Calculated properties

monoclinic HfO2, interstitial H adjacent to interstitial H, net spin 1 μB at charge -1 and 0 μB at charge -2, in a metastable form at charge -2; HSE06 + one-dimensional multiphonon theory (remark: one charge is never the lowest (negative U); the pair isn't bound at some charges; one vibration describes it poorly; such values missed their lab check badly, and real capture can be far faster); direct multiphonon capture cross-section at 300 K (electron capture at charge -1): 3.1e-16 cm²; direct multiphonon capture cross-section at 150 K (electron capture at charge -1): 7.3e-17 cm²; direct multiphonon capture cross-section at 450 K (electron capture at charge -1): 6.5e-16 cm²; direct multiphonon capture coefficient at 300 K (electron capture at charge -1): 2.9e-09 cm³/s; activation energy of the capture cross-section near 300 K (electron capture at charge -1): 0.05 eV
amorphous Ga-Zn oxide (Ga:Zn = 5:1), O atom (bonded to 4 Ga at 1.89 to 2.10 Å), defect-free, quenched sample 2; HSE06 on r2SCAN geometries (remark: such values missed their lab check; a learned potential made the glass); quadrupole coupling C_Q of ¹⁷O: 3.23 MHz
substrate-free Hf0.5Zr0.5O2 film 6 cation layers thick, cut parallel to the (001) plane of the monoclinic P21/c crystal, Hf and Zr in alternate planes, with 1 × (3 O replaced by 2 N) on each face per 27 Å² cell; r2SCAN+rVV10 (remark: not checked against measurements); mean bond length of N bound to 4 cations (at the face with the higher vacuum level): 2.13 Å; mean Bader charge of N bound to 4 cations (at the face with the higher vacuum level): -1.71 e; mean bond length of O bound to 2 cations (at the face with the higher vacuum level): 2.04 Å; mean Bader charge of O bound to 2 cations (at the face with the higher vacuum level): -1.29 e; mean bond length of O bound to 3 cations (at the face with the higher vacuum level): 2.06 Å; mean Bader charge of O bound to 3 cations (at the face with the higher vacuum level): -1.33 e
ZrCl4 on unpassivated GaN(10-10), coverage 1.01 per nm², intact; r2SCAN+rVV10; deformation energy of the surface: 2.12 eV; deformation energy of the adsorbate: 4.54 eV; interaction energy of the deformed adsorbate and surface: -10.84 eV; nonlocal dispersion term of the adsorption energy: -0.68 eV; zero-point energy change on adsorption: 0.04 eV; highest harmonic wavenumber of the adsorbate: 325 cm-1
gas-phase dipolar dissociation e⁻ + Mo(NH2) → Mo⁺ + NH2⁻ + e⁻; B2GP-PLYP-D3(BJ)//ωB97X-D3(BJ) (remark: not checked against measurements; a structure keeps a stray imaginary mode); thermochemical threshold energy at 0 K: 9.10 eV
WF6 adsorbed on bare TiN(111), ending in Ti, coverage 1.08 per nm², intact; r2SCAN+rVV10 (remark: partly dissociated, with a bond stretched by over 18%; the slab's magnetism is unchecked; the slab's magnetism is probably much exaggerated; at best metastable, as a reacted form is lower in r2SCAN+rVV10); net Bader charge on the adsorbate: -1.79 e; work function change on adsorption: 0.50 eV; magnitude of the adsorbate's Hirshfeld spin moment: 2.08 μB
star-C4 adsorbed on Rh(111), star-C4: three bare carbon atoms around a fourth; r2SCAN+rVV10//rev-vdW-DF2 (remark: the same calculation in rev-vdW-DF2 missed its lab check; the slab's lower magnetic state isn't used); formation energy (against CH4(g) and H2(g)): 7.76 eV
a free-standing (100) film of 6 cation layers cut from cubic (fluorite, Fm-3m) CeO2, with 2 H2O taken up on each face per 29 Å² cell; HSE06 on r2SCAN+rVV10 geometries (remark: not checked against measurements; sensitive to the arrangement of H; the k-mesh can miss a band edge); ionisation energy (mean of both faces): 7.03 eV; electron affinity (mean of both faces): 3.47 eV; calculated band gap (counting any surface states): 3.56 eV
amorphous InGaZnO4 quenched at 270 K/ps, O atom (bonded to 1 In, 1 Ga and 2 Zn; 3.13 Å from the defect) at an O vacancy (charge +2; the missing O was bonded to 3 In and 1 Zn; nearest metals In at 1.8 Å, Zn at 2.2 Å, In at 2.4 Å, In at 2.6 Å and Zn at 3.3 Å); LAK on r2SCAN geometries (remark: such values missed their lab check; a learned potential made the glass; includes a lasting rearrangement of the glass); quadrupole coupling C_Q of ¹⁷O: -1.22 MHz
gas-phase DEA channel Rh(OH)2 + e⁻ → Rh(OH) + OH⁻; r2SCAN-D4//ωB97X-D3(BJ) (remark: not checked against measurements); thermochemical threshold energy at 0 K: 1.81 eV
free-standing α-Al2O3 in the corundum structure (R-3c, (11-20) slab, thickness = 6 cation layers), indexed on a 4.8 × 4.8 × 13.0 Å cell, at -2% biaxial strain, bare; one-shot HSE06 on r2SCAN+rVV10 orbitals and geometries (remark: not checked against measurements); surface energy (mean of both faces, relative to the equally strained crystal): 2.08 J/m²; energy relative to the bulk α (corundum, R-3c) phase without strain: 402.1 meV per cation; energy of the equally strained crystal that it was cut from relative to the bulk α (corundum, R-3c) phase without strain: 33.5 meV per cation
SiH3(NMe2) adsorbed on fluorinated bixbyite Y2O3(111), with 3.1 bridging F per nm², coverage 0.52 per nm², intact; ωB97M-V//r2SCAN+rVV10 (remark: not checked against measurements); adsorption energy (negative if bound): -1.50 eV
gas-phase reaction Ge(SiMe3)Cl3 → GeCl3 + SiMe3; PBE0-D3(BJ); bond dissociation enthalpy at 298 K: 319.7 kJ/mol; reaction entropy at 298 K and 1 bar: 183 J/(mol K)
gas-phase reaction MoOBr3 → MoBr3 + O; a collision-limit estimate on CCSD(T)//PBE0-D3(BJ) (remark: not checked against measurements); log10 of an upper bound on the high-pressure rate constant in s⁻¹ (200 °C): -48.5; log10 of an upper bound on the high-pressure rate constant in s⁻¹ (300 °C): -37.1; log10 of an upper bound on the high-pressure rate constant in s⁻¹ (400 °C): -29.1
polar orthorhombic (Pca21) Hf0.5Zr0.5O2, (011) film at -2% biaxial strain, one quasi-random Hf16Zr16O64 cell, single domain, axis 1 the long one and 3 along the polarization as counted from fluorite; DFT-LDA (remark: not checked against measurements); piezoelectric constant e33: -1.79 C/m²; piezoelectric constant e31: -0.80 C/m²; piezoelectric constant e32: -1.39 C/m²; piezoelectric constant e15: -0.01 C/m²; piezoelectric constant e24: 0.90 C/m²
the gas-phase dissociation GeCl4(NH3)⁻ (in loosely held pieces) → GeCl4⁻ + NH3; ωB97M-V//ωB97X-D3(BJ) (remark: not checked against measurements); dissociation energy at 0 K: 0.24 eV
the 180° domain wall on (010) in polar orthorhombic (Pca21) Hf0.917La0.042Ta0.042O2, with the tetragonal pattern kept and the polar layers in register, one random arrangement of 216 sites; PBEsol on r2SCAN+rVV10 geometries (remark: not checked against measurements; a layer may have turned towards the monoclinic phase); wall energy: 338 mJ/m²
a 6-atom Mo cluster on bare tetragonal W2N(001), of the β-Mo2N type, lowest form found, unreacted with the surface; DFT (PBEsol) (remark: the same calculation in r2SCAN+rVV10 missed its lab check; rests on an intact structure that is metastable against reacting with the surface; the surface is metastable, as it has a lower form); binding energy per atom against isolated adatoms (positive if bound): 0.77 eV; energy to detach one atom as an isolated adatom: 0.98 eV; energy per atom relative to the bulk metal: 1.10 eV; binding energy per atom against free atoms (positive if bound): 6.02 eV; energy to split into adsorbed clusters of 4 and 2 atoms: 1.37 eV; energy to split into adsorbed clusters of 3 and 3 atoms: 1.47 eV
isolated neutral Kr–Mo diatomic system, lowest electronic state found, relative to the separate atoms; scalar-relativistic Hartree-Fock (remark: not checked against measurements); interaction energy (0.3 Å apart): 9446.7 eV; interaction energy (0.35 Å apart): 6300.7 eV; interaction energy (0.4 Å apart): 4420.8 eV; interaction energy (0.45 Å apart): 3225.9 eV; interaction energy (0.5 Å apart): 2304.1 eV; interaction energy (0.6 Å apart): 1249.2 eV
bare bixbyite In2O3(111), surface O atom (bonded to 3 In; 0.5 Å below the surface's top heavy atom; one of 6 alike); r2SCAN ΔSCF on r2SCAN+rVV10 geometries; core-level O 1s binding energy (from the vacuum level, calibrated to one measured line): 534.94 eV; core-level O 1s binding-energy shift (relative to the substrate's own line): 0.00 eV; initial-state part of the O 1s shift (relative to the substrate's own line): -0.09 eV; final-state (screening) part of the O 1s shift (relative to the substrate's own line): 0.09 eV
Li4RhH4 (I4/m, tetragonal), r2SCAN structure; LAK + Boltzmann transport with a constant mean free path (remark: the same calculation in r2SCAN missed its lab check); apparent carrier density from the size of the mean Hall coefficient at 295 K: 1.73 ×10²² cm⁻³; Hall mobility at 295 K per nm of mean free path: 1.73 cm²/(V s)
amorphous oxide with a metal composition of In:Ga:Zn = 1:1:2, Ga atom (neighbours O at 1.88, 1.91, 1.97, 2.00 and 2.15 Å; nearest metal Zn at 2.89 Å), defect-free, quenched sample 3; LAK ΔSCF on r2SCAN geometries (remark: not checked against measurements; a learned potential made the glass); core-level Ga 2p binding-energy shift (relative to its element's mean in the defect-free film): 0.46 eV
clean Ge(001) 2×1, reaction AsH3(g) → AsH2* + H* (dissociative adsorption; AsH2 goes to the Ge atom and H to the Sn atom) at the two atoms of one dimer (bare Ge and bare Sn), 2.56 nm² cell; r2SCAN+rVV10; As-Ge distance at the transition state (a bond that the reaction forms): 2.47 Å; H-Sn distance at the transition state (a bond that the reaction forms): 2.10 Å; As-H distance at the transition state (a bond that the reaction breaks): 1.76 Å; lower bound on the transition state's imaginary frequency: 806 cm-1
the gas-phase dissociative electron attachment e⁻ + TaCl5(NMe3) → TaCl4(NMe3)⁻ + Cl; B2GP-PLYP-D3(BJ)//ωB97X-D3(BJ) (remark: not checked against measurements); thermochemical threshold energy at 0 K: 2.20 eV